amorphous In-Zn oxide (In:Zn = 5:1), O atom (bonded to 4 In at 2.04 to 2.30 Å), defect-free, quenched sample 6 by r2SCAN with semicore states (remark: such values missed their lab check; a learned potential made the glass) -> quadrupole coupling C_Q of ¹⁷O 2.64 MHz
AlH2Cl_ads → AlHCl_ads + H_ads on aluminum-terminated Ni2Al3(10-11) by rev-vdW-DF2 (remark: this method missed its lab check) -> activation barrier from the adsorbed reactant 0.46 eV, energy of the transition state relative to the gas-phase reactant -1.86 eV
In2O3 in the amorphous state, O atom (bonded to 4 In; 3.12 Å from the defect) at an O vacancy (charge 0; the missing O was bonded to 4 In; nearest metals In at 2.0 Å, In at 2.1 Å, In at 2.3 Å, In at 2.8 Å and In at 3.4 Å) by DFT-r2SCAN (remark: such values missed their lab check; a learned potential made the glass; the structure isn't a minimum in HSE06; it may ionize in a larger cell) -> quadrupole coupling C_Q of ¹⁷O -2.04 MHz, field-gradient asymmetry η 0.39
tungsten mononitride [Pm-3m], Y_i migration by DFT-r2SCAN -> Bader charge of Y (in the lowest state) 1.73 e, magnetic moment of Y (in the lowest state) 0 μB, relaxation volume (in the lowest state) 13.8 Å³, shortest Y-N distance (in the lowest state) 2.20 Å
hydroxylated α-cristobalite SiO2(101) (4.9 OH/nm², single silanols), etch step (*NH)SiF2(CH3) + HF(g) + H2O(g) → *NH2 + H2O(g) + SiF3(CH3)(g) (HF breaking the last Si-N back bond, with H2O as the proton's relay), 1.63 nm² surface cell by RPBE//r2SCAN+rVV10 (remark: r2SCAN+rVV10 missed its lab check on barriers) -> activation barrier (from the adsorbed state) 0.91 eV, transition-state energy (relative to the separated reactants) 0.15 eV, reverse barrier (from the adsorbed products) 1.07 eV, overall barrier (largest rise from any state to a later one, desorption included) 0.91 eV
Si(110), with one H on each top Si atom, one impact of a neutral 25 eV Ar atom, incident along the normal, on a line that passes 1.30 Å from H 1.2 Å above the top and 1.31 Å from Si at the top, slab at 0 K by DFT-r2SCAN (remark: not checked against measurements; one trajectory, not a mean) -> lasting energy change (of the relaxed slab and whatever left it, at rest, over the untouched slab and the free projectile) 4.03 eV
a-InGaZnO4 functionalized with OH at 6.9 groups/nm², O atom (in Cl2HOSi; bonded to H and Si; donating an H bond to O) of the adsorbed product of the step O-SiCl3* + H2O → O-SiCl2(OH)* + HCl (earlier: SiCl4 binds at O-H and loses Cl as HCl), areal coverage of 0.86 per square nanometer by r2SCAN ΔSCF on r2SCAN+rVV10 geometries (remark: not checked against measurements; one small patch, and a learned potential made the glass; the surface is metastable, as it has a lower form; the product may have lower forms) -> core-level O 1s binding-energy shift (relative to O bonded to 2 H in gaseous H2O) -3.05 eV, initial-state part of the O 1s shift (relative to O bonded to 2 H in gaseous H2O) -0.49 eV, final-state (screening) part of the O 1s shift (relative to O bonded to 2 H in gaseous H2O) -2.56 eV
amorphous In-Zn-O with In:Zn = 1:5, O atom (bonded to 3 Zn; to 4 Zn without the defect; 3.89 Å from the defect) at interstitial H (charge +1; as a hydroxyl; nearest metals Zn at 2.2 Å, Zn at 2.3 Å, Zn at 2.4 Å, Zn at 2.5 Å and Zn at 2.6 Å) by LAK on r2SCAN geometries (remark: such values missed their lab check; a learned potential made the glass) -> quadrupole coupling C_Q of ¹⁷O 3.04 MHz
amorphous Ga-Zn-O with Ga:Zn = 2:1, Zn atom (with a share of the trapped electrons; neighbours O at 1.96 and 2.08 Å; nearest metal Zn at 2.31 Å; 3.88 Å from the defect) at interstitial H (charge -1; as a hydroxyl; nearest metals Ga at 2.5 Å, Zn at 2.5 Å, Zn at 2.5 Å, Zn at 2.6 Å and Ga at 2.7 Å) by DFT-r2SCAN (remark: not checked against measurements; a learned potential made the glass; metals trap two of the electrons; includes a lasting rearrangement of the glass; without the cell's charged background, about 0.2 eV higher per unit of positive charge; with the core hole its sign may differ) -> initial-state Zn 1s binding-energy shift (relative to its element's mean in the defect-free film) 0.47 eV, initial-state Zn 1s binding-energy shift (relative to the same atom without the defect) -0.09 eV
Ta(NMe2)5 adsorbed on hydroxylated monoclinic HfO2(001), with 7.6 bridging OH per nm², coverage 0.95 × 10¹⁴ cm⁻², molecular state by HSE06-D3//r2SCAN+rVV10 (remark: not checked against measurements) -> adsorption energy (negative if bound) -1.39 eV
H_i near the HfO2/InAs(001) interface with In termination, 1.3 Å into the InAs from interface 1, the upper cation-terminated (001) face of InAs against HfO2, bonded to 1 O at charge +1, bonded to 1 O at charge -1 by DFT-HSE06 (remark: one site in one model; this method missed its lab check) -> isotropic In-115 hyperfine coupling of the atom with the most spin (charge state 0) 5526.1 MHz
amorphous mixed oxide of indium, gallium and zinc in the atomic proportions 4:1:1, In atom (with a share of the trapped electrons; neighbours O at 2.16, 2.18, 2.30 and 2.50 Å; nearest metal Ga at 2.78 Å; 3.07 Å from the defect) at an O vacancy holding one H (charge -1; as H on metal; the missing O was bonded to 3 In; nearest metals In at 2.0 Å, In at 2.1 Å, In at 2.3 Å, In at 3.1 Å and In at 3.3 Å) by LAK ΔSCF on r2SCAN geometries (remark: not checked against measurements; a learned potential made the glass; metals trap two of the electrons, and in HSE06 such forms are almost never as stable as charge +1; includes a lasting rearrangement of the glass; without the cell's charged background, about 0.2 eV higher per unit of positive charge) -> core-level In 3d binding-energy shift (relative to its element's mean in the defect-free film) 0.00 eV
aqueous conversion of [MoO(C3H2O4)(OH)(H2O)2] (distorted octahedral, doublet, ligand bound by 2 carboxyl O) to [MoO(C3H3O4)(OH)2(H2O)2] (octahedral, doublet, ligand bound by 1 carboxyl O, protonated at carboxyl O), balanced by liquid water; ligand, in any protonation state: malonate by PBE0-D3(BJ)/SMD//B3LYP-D4 with no outer waters (remark: not checked against measurements) -> standard Gibbs energy change at 25 °C 7.7 kJ/mol
bare tetragonal SrTiO3(001), TiO2-ended, ordered monolayer of the alcohol C18H38O (R-OH → RO* + H*, R = octadecyl, H* on a surface anion), 4.95 molecules per nm², 3 per cell by r2SCAN+rVV10 on rev-vdW-DF2 geometries (remark: this kind of calculation missed its lab check; such changes were mostly too negative; protons moved, so the layer isn't quite the equation's product) -> change in work function on coating (the step in the vacuum level, with no band bending) -0.82 eV
gaseous Li4Na4(OtBu)8, corresponding to the crystal of space group P21 with a primitive cell of 4 formula units by rev-vdW-DF2 -> dipole moment 0.00 D, mean Li-O bond length 1.884 Å, mean Na-O bond length 2.422 Å, mean bridged Li-Li distance 2.444 Å, mean bridged Li-Na distance 2.772 Å, mean bridged Na-Na distance 3.281 Å
the aqueous cleavage of the Si-O bond of Si(CF3)(OH)2-OSiH3 (a cluster model of a low-k film or a silane's monolayer) by OH⁻, 3 further explicit waters, etchant at 1 mol/L, an alternative to the lowest path found, associative path by r2SCAN-D4/SMD//B3LYP-D4 (remark: this method missed its lab check) -> Gibbs energy barrier at 25 °C (largest rise from the reactants or any minimum reached first) 48.6 kJ/mol
the reaction HCOOH* → HCO* + OH* on Ru(10-15) precovered with 8.9 CO per nm², 1.35 nm² cell by harmonic transition-state theory on RPBE//rev-vdW-DF2 (remark: the layer rearranges into a higher form than its reference, and a lower one may exist; the barrier may be too high, as the path starts above the reactants' lowest state; the search may have missed a lower arrangement of the layer) -> log10 of the backward rate constant in s⁻¹ (300 °C, per site at unit coverages) 1.9
zinc-blende Si0.5Ge0.5, vacancy-phosphorus pair (Va_Ge–P_Si), chemically ordered alloy, total spin moment of 0 μ_B in the -1 charge state and 1 μ_B in the -2 charge state by DFT-HSE06 (remark: the same atoms are lower as another defect; such values missed their lab check) -> emission width at 0 K (hole capture at charge -2) 0.11 eV
aqueous-phase reaction Zr(OH)3-OZr(OH)3 + H2C2O4 breaking the Zr-O bond (cluster model of ZrO2), microsolvated by 3 extra waters, 1 mol/L etchant, metal binds the entering ligand first by PBE0-D3(BJ)/SMD//B3LYP-D4 (remark: this method missed its lab check; includes the metal's uptake of water; the metal may hold too few waters; forms with a further bridge, which can be much lower, were left out) -> Gibbs energy of the reactant complex relative to the separated reactants (25 °C) -72.6 kJ/mol, Gibbs energy of the first intermediate relative to the separated reactants (with the bond whole and a new group other than water on the metal, 25 °C) -97.9 kJ/mol, Gibbs energy of the second transition state relative to the separated reactants (Zr-O forms, 25 °C) -88.3 kJ/mol, Gibbs energy of the second intermediate relative to the separated reactants (with the bond whole and a new group other than water on the metal, 25 °C) -130.6 kJ/mol, Gibbs energy of the third transition state relative to the separated reactants (Zr-O breaks, 25 °C) -86.6 kJ/mol, Gibbs energy of the product complex relative to the separated reactants (25 °C) -123.7 kJ/mol
unsaturated bond on a Ga atom bonded to three N atoms, close to the interface of SiO2 on GaN(1-100), 0.7 Å into the GaN from interface 2, total charge +1, reaction: Ga-H + H on an anion → bare Ga + H2 by DFT-HSE06 (remark: one path at one site in one model; not checked against measurements) -> energy of the transition state relative to the neutral dangling bond alone, H2 in the gas and a hole at the valence edge of GaN -2.53 eV, energy of the final state relative to the neutral dangling bond alone, H2 in the gas and a hole at the valence edge of GaN -2.83 eV
rhombohedral diantimony tritelluride, cadmium incorporated on the antimony sublattice (Cd_Sb), μ_i = μ_i(pure element) for every species by rev-vdW-DF2 with HSE06 band edges (remark: an unsure finite-size correction; not checked against measurements) -> formation energy with Fermi level in mid gap -0.51 eV, most stable charge with Fermi level in mid gap -1 e
cubic indium monophosphide [F-43m], chromium incorporated on the indium sublattice (Cr_In), RTA at 300 K, 1×10^20 uncharged defects per cm³, each with 3 unpaired electrons by PBEsol (partly with r2SCAN force constants) + T-matrix and Boltzmann transport (remark: the same calculation in r2SCAN missed its lab check; leaves out scattering by the defect's spin or reorientation; rough, as its electronic state depends on the k-points; sensitive to a small gap between the defect's levels) -> phonon frequency (below which 50% of the heat is carried) 1.6 THz, phonon mean free path (below which 50% of the heat is carried) 56 nm
scandium trialuminide [Pm-3m], AuCu₃-type structure, shear strain on (110) in [001], with all other stresses allowed to relax by DFT-r2SCAN (remark: past the first instability in r2SCAN) -> volume change (at 24.5% shear strain) 7.1 %, volume change (at 28% shear strain) 9.2 %, volume change (at 31.5% shear strain) 11.7 %, volume change (at 35% shear strain) 14.6 %, volume change (at 38.5% shear strain) 17.9 %
the transition state of the gas-phase abstraction W((CH3)3CN)2(N(CH3)2)2 + H → W(CH3C(CH2)(CH3)N)((CH3)3CN)(N(CH3)2)2 + H2, doublet path by ωB97X-D3(BJ) -> C-H distance (breaking bond) 1.41 Å, C-H Mayer bond order (breaking bond) 0.42, H-H distance (forming bond) 0.92 Å, H-H Mayer bond order (forming bond) 0.57